pristine TiN(100), reaction [C4H9S]* + ZnEt2 → Et* + [C4H9S]ZnEt (ZnEt2 = diethylzinc) at a full inhibitor layer of butanethiol (bound by BuSH → C4H9S* + ½ H2; 5.6 per nm²), 10 Pa gas pressure, 1.78 nm² cell
functional: transition-state theory on optB88-vdW//r2SCAN+rVV10
remark: not checked against measurements; from a constrained structure, not a true saddle; the products lie above the transition state; the reference layer relaxed to a lower form; the top may be a constrained point on the way into the layer; with estimated vibrations
log10 of the probability of reaction per gas-surface collision at 250 °C: -21.0